SrLuAgSe$_3$ (Cmcm)
functional: HSE06 hybrid DFT
computed band gap: 2.26 eV

RbNiSe$_2$ (I$\bar{4}$m2)
functional: rev-vdW-DF2+SOC
density of states within about 0.2 eV of the Fermi level: 0.740 states/eV per atom

RbBrF$_2$ (R$\bar{3}$m)
functional: r2SCAN meta-GGA
computed smallest direct gap: 3.519 eV

Ba$_3$Sr$_3$P$_3$ICl$_2$ (Cm)
functional: DFT-LDA
remark: doubtful
hole mass (harmonic mean over directions): 2.071 m_e